bare Mo(110) versus 4H-SiC(0001), with one H on each top Si atom, initial uptake of Mo(CO)6 with no inhibitor, precursor pressure at the surface 10 Pa / transition-state theory on rev-vdW-DF2//r2SCAN+rVV10 (no better than guessing on published processes) (remark: this method missed its lab check on sticking probabilities; first steps on ideal surfaces, not a film's selectivity; this approach missed its lab check on selectivity; uptake on H-terminated SiC may be too low; uptake on Mo(110) may be too high) / log10 of the uptake rate on Mo(110) over that on H-terminated SiC (150 °C) 19.3 / log10 of the uptake rate on Mo(110) over that on H-terminated SiC (250 °C) 16.1 / log10 of the uptake rate on Mo(110) over that on H-terminated SiC (350 °C) 13.9